Computed values

AlGaN2 (P3m1), 4 + 4 superlattice by HSE06@PBE => calculated band gap 3.8 eV
Ba2BrF2I (P4mm), (1,1) superlattice by PBE => highest zone-centre vibration of the computed cell 248.2 cm⁻¹
AlIn2GaN4 (Cm), 1 + 1 superlattice by PBE0@PBE => calculated band gap 2.3 eV
PbSSnTe (R3m) by PBEsol (remark: doubtful: the gap is so narrow that the bands may be inverted) => hole mass (harmonic mean over directions) 0.097 m_e
Ru2TaTi (P4/mmm) by PBEsol (remark: doubtful) => density of states within about 0.4 eV of the Fermi level 0.728 states/eV per atom
ordered In0.5Ga0.5Te, nanosheet, 180°-twisted bilayer with Te in the hollow position by PBE+D3(BJ) => lattice constant a 4.198 Å, mean distance to the nearest neighbour 2.698 Å, height between the outermost atoms 13.76 Å, spacing of the two layers' centres 8.442 Å
MoSe2, nanosheet, bilayer, parallel stacking, Se over Mo by r2SCAN+rVV10 (remark: doubtful) => electron affinity 4.1 eV
CdS2Te2Zn3 (P3m1) by B3LYP => calculated band gap 0.8 eV
W2SSe3 (P-3m1) by rVV10 => density 8.532 g/cm³, mean distance to the nearest neighbour 2.531 Å, lattice constant a 3.316 Å, lattice constant c 26.03 Å, mean distance from W to its 6 nearest neighbours 2.541 Å
CoFeNi2Pd2Pt2 (Pmmm), (2,2) superlattice by PBE => net magnetic moment 1.0 μB per atom
Al6AuSn (P4/mmm), (1,1) superlattice by r²SCAN (remark: doubtful: the k-mesh, or the interpolation on it, may be too coarse) => density of states within about 0.4 eV of the Fermi level 0.406 states/eV per atom
CoFeMnNi2 (Pm), (1,1) superlattice by RPBE => net magnetic moment 1.8 μB per atom
AsMg3P (P3m1), (1,1) superlattice by GLLB-SC => calculated band gap 2.4 eV
HfSe2, sheet by LDA => ionization potential 5.6 eV
ScGe2SbS5, sheet, two layers, turned 180°, S over a deeper S by r2SCAN+rVV10 => binding energy of the two layers 0.282 J/m²
Br2Cd, nanosheet by PBEsol => calculated band gap 3.3 eV